DFT results

Compound & Case & Functional & Remark & Result \\
\hline
MoO2Cl2 adsorbed on Si(100)-(2×1), with one NH2 and one H on each dimer, and every NH2 on the same side of the row & coverage 0.85 per nm², reacted: split into MoOCl2 (on N) and O (on Si), 1 Mo-O bond opened & rev-vdW-DF2//r2SCAN+rVV10 & not checked against measurements; other products may be lower & reactive adsorption energy relative to the gas-phase molecule (negative = exothermic) -2.05 eV \\
clean NiSi(010) (Pnma setting, b the shortest axis) & surface Si atom (bonded to 4 Ni and Si, and to N of the adsorbate; level with the adsorbate-free surface's top heavy atom) beside intact adsorbed NO, 0.89 nm⁻² coverage & PBEsol ΔSCF on r2SCAN+rVV10 geometries & its lab check passed, but had no case like this; the thin slab distorts; the surface is metastable, as it has a lower form; at best metastable, as a reacted form is lower & binding energy of the Si 2p3/2 photoemission line (zero at the Fermi level, calibrated using one measured line) 99.74 eV; Si 2p3/2 core-level shift with respect to the substrate line -0.03 eV \\
α-cristobalite SiO2(101) with 4.9 single silanols per nm² & N atom (in C4H13N2Si; bonded to 2 C and Si) of the adsorbed product of the step O-H* + SiH(NMe2)3 → O-SiH(NMe2)2* + HNMe2, coverage 0.61 per nm² & r2SCAN ΔSCF on r2SCAN+rVV10 geometries & its lab check passed, but had no case like this; the product may have lower forms & EB(N 1s) (adsorbate-free surface E_vac = 0, calibrated to one experimental line) 404.25 eV \\
the reaction AlBrCl3* → AlBrCl2* + Cl* on Al/Sc-terminated Al3Sc(111) & - & harmonic transition-state theory on rev-vdW-DF2 & this method missed its lab check on barriers & log10 kf(200 °C) in s⁻¹ 9.3; log10 kf(300 °C) in s⁻¹ 9.8; log10 kf(400 °C) in s⁻¹ 10.2; lg(k_rev/s⁻¹) at 300 °C, site-normalised, unit coverages 3.1 \\
pristine (0001) facet of β-phase Si3N4 & N atom (in C9H24HfN3; bonded to 2 C and Hf, and to Si of the surface; N-C 1.45 to 1.49 Å, N-Hf 2.28 Å, N-surface Si 1.81 Å) of the adsorbed product of the step Hf(NEtMe)4 → Hf(NEtMe)3* + NEtMe*, 0.67 nm⁻² coverage & r2SCAN on r2SCAN+rVV10 geometries & the surface is metastable, as it has a lower form; the product may have lower forms & Bader effective charge of nitrogen in the ground state -1.49 e; q_Bader(N) with the core hole (hole charge included) -1.32 e; Bader electrons gained by the adsorbate upon core-hole creation (overestimates the charge transfer) 0.21 \\
bare Mo(110) & C atom (in C6H14N; bonded to 3 H and C; one of 4 alike) of the adsorbed product of the step SiH3(NiPr2) → SiH3* + NiPr2*, coverage 0.89 per nm² & r2SCAN ΔSCF on r2SCAN+rVV10 geometries & its lab check passed, but had no case like this; the product may have lower forms & binding energy of the C 1s photoemission line (zero at the Fermi level, calibrated using one measured line) 285.00 eV \\
a-InGaZnO4 (cooling rate 270 K/ps) & O atom (bonded to 2 Ga and 1 Zn; 3.45 Å from the defect) at an O vacancy holding one H (charge +1; as H on metal; the missing O was bonded to 2 In, 1 Ga and 1 Zn; nearest metals Ga at 1.8 Å, In at 2.2 Å, In at 2.3 Å, Zn at 2.4 Å and In at 3.6 Å) & r2SCAN & not checked against measurements; a learned potential made the glass; without the cell's charged background, about 0.2 eV higher per unit of positive charge; with the core hole its sign may differ & initial-state chemical shift of the O 1s binding energy from its mean in the defect-free film 0.46 eV; initial-state contribution to the O 1s binding energy shift, referenced to the same atom with no defect present 0.18 eV \\
gaseous ReOF2⁻ & triplet, anion of: difluorooxorhenium & B2GP-PLYP-D3(BJ)//ωB97X-D3(BJ) & a ground state's spin is unsure & singlet energy relative to the triplet (without ZPE) -0.06 eV \\